{"compound": "OH-terminated amorphous Al2O3 (7.2 OH nm⁻²)", "system": "reaction MoCl5 → MoCl5* (between the inhibitors) at a full inhibitor layer of bis(dimethylamino)dimethylsilane (bound by SiMe2(NMe2)2 + H* → SiC4H12N* + C2H7N; 1.8 per nm²), supercell area 1.11 nm², p_gas = 10 Pa", "method": "transition-state theory on HSE06-D3(BJ)//r²SCAN+rVV10", "remark": "not checked against measurements; from a constrained structure, not a true saddle; its electronic state is in doubt; one patch of a glass that a learned potential made; the slab has a lower form; the top may be a constrained point on the way into the layer; with estimated vibrations", "log10 of the first-order rate constant for reaction of the adsorbed species, in s⁻¹, at 400 °C": 10.7}